{"formula": "the gas-phase ligand exchange Sc(C2H5)Br2 + Zn(C2H5)2 → Sc(C2H5)2Br + Zn(C2H5)Br", "xc": "collision-limit rate theory on CCSD(T)//ωB97X-D3(BJ)", "remark": "not checked against measurements; no saddle was found, and the real rate may be far lower", "common logarithm of an upper bound on the second-order rate coefficient in cm³ molecule⁻¹ s⁻¹ at 100 °C in the infinite-pressure limit": -17.2, "common logarithm of an upper bound on the second-order rate coefficient in cm³ molecule⁻¹ s⁻¹ at 200 °C in the infinite-pressure limit": -15.6, "common logarithm of an upper bound on the second-order rate coefficient in cm³ molecule⁻¹ s⁻¹ at 300 °C in the infinite-pressure limit": -14.6, "common logarithm of an upper bound on the second-order rate coefficient in cm³ molecule⁻¹ s⁻¹ at 400 °C in the infinite-pressure limit": -13.8}
{"formula": "ordered Hf0.5Zr0.5O2", "sg": "Pc", "case": "carbon substitutional on oxygen complexed with a tantalum substitutional on hafnium, polar orthorhombic phase, Hf and Zr in alternate (001) planes, charge +3, on the O site with 2 Hf at 2.04 to 2.13 Å and 1 Zr at 2.17 Å, atom: Ta with 6 O at 1.96 to 2.20 Å and 1 C at 2.04 Å, part of the defect", "xc": "r2SCAN ΔSCF", "remark": "such values missed their lab check, which had only other elements; the frozen core may make Ta's shifts 10 to 20% too large", "Ta 4f core-level binding energy shift relative to substitutional Ta on the Hf site in charge state +1 [eV]": -0.65, "Ta 4f initial-state CLS vs. Ta_Hf (q = +1) [eV]": -0.61, "final-state screening term in ΔE_B(Ta 4f) relative to Ta_Hf(q = +1) [eV]": -0.04}